unsupported 6-cation-layer Hf0.5Zr0.5O2 (001) slab cleaved from the monoclinic P21/c phase, Hf and Zr in alternate planes, 2×1 cell, bare, doped with 1 Ti for Hf per 53 Å² cell, dopants in the second cation layer at the face with the lower vacuum level before doping by PBEsol on r2SCAN+rVV10 geometries (remark: not checked against measurements) → solution energy relative to rutile TiO2 and monoclinic HfO2 0.143 eV per Ti, change with doping in E_vac(high) − E_vac(low), with high and low denoting the faces as ranked before doping 0.02 eV